crystal & space group & system & functional & remark & result \\
\hline
vacancy-ordered double perovskite SnCs$_2$Cl$_6$ & - & temperature: 300 K & r²SCAN+rVV10 & - & frequency ω at which the normalized cumulative κ$_L$ reaches 50% 29 cm⁻¹; frequency ω at which the normalized cumulative κ$_L$ reaches 90% 63 cm⁻¹ \\
rhombohedral NbInO$_3$ & R-3 & free carriers (electrons) & r²SCAN + SOC & The undoped crystal's own electrons and holes change the coefficient by 10 μV/K or more up to 10¹⁸ per cm³ at 900 K, and the second set's often at heavier doping and lower temperature too. Those values hang on the gap, and on giving electrons and holes the same relaxation time. r2SCAN usually makes a gap too narrow. HSE06 gives these bands a gap of 1.53 eV & thermoelectric power (TEP) at 900 K with doping of 1e+18 per cubic centimetre -360 uV/K; thermoelectric power (TEP) at 900 K with doping of 1e+19 per cubic centimetre -598 uV/K; thermoelectric power (TEP) at 900 K with doping of 1e+20 per cubic centimetre -407 uV/K; thermoelectric power (TEP) at 900 K with doping of 1e+21 per cubic centimetre -208 uV/K \\
AlNb$_2$C MAX phase & - & - & r2SCAN & - & Drude plasma frequency 4.8 eV; rms Fermi velocity √⟨v_F²⟩ 0.57 ×10⁶ m/s; spin-summed density of states at the Fermi energy 0.39 per eV per atom; electron-phonon coupling strength 0.35; transport e-ph coupling strength (λ$_{tr}$) 0.36; phonon energy ħω where cumulative λ$_{tr}$(ω) reaches λ$_{tr}$/2 25 meV \\
A15 V$_3$Sb & - & - & r2SCAN & - & Drude plasma frequency 1.8 eV; rms Fermi velocity √⟨v_F²⟩ 0.20 ×10⁶ m/s; ħω_ln 24 meV; root-mean-square phonon energy ħω_2 weighted by electron–phonon coupling 27 meV; EPC constant λ × second moment of the phonon energy ⟨ω²⟩ 340 meV²; energy below which phonons contribute 50% of the EPC constant λ 29 meV \\
rhombohedral Ca$_3$P$_2$O$_8$ & R-3m & free carriers (electrons) & r²SCAN + SOC & - & thermoelectric power (TEP) at 900 K with doping of 1e+18 per cubic centimetre -765 uV/K; thermoelectric power (TEP) at 900 K with doping of 1e+19 per cubic centimetre -567 uV/K; thermoelectric power (TEP) at 900 K with doping of 1e+20 per cubic centimetre -370 uV/K; thermoelectric power (TEP) at 900 K with doping of 1e+21 per cubic centimetre -180 uV/K \\
monoclinic LaKGeS$_4$ & P2$_1$ & - & r²SCAN+rVV10 & - & volume 26.2 A^3/atom \\
rhombohedral MnNi$_3$Mg$_3$O$_8$ & R-3m & temperature: 600 K & r²SCAN+U & - & phonon frequency below which 50% of the heat is carried for a grain size of 100 nm 117 cm⁻¹; phonon frequency below which 90% of the heat is carried for a grain size of 100 nm 345 cm⁻¹ \\
Ba3B2N4 & P212121 & - & r2SCAN & - & maximum phonon frequency 1749 cm⁻¹; highest zone-centre LO frequency 1749 cm⁻¹; average phonon wavenumber 404 cm⁻¹; Debye temperature from the mean phonon frequency 774 K; widest phononic band gap 624 cm⁻¹; zero-point energy (ZPE) 75.0 meV per atom \\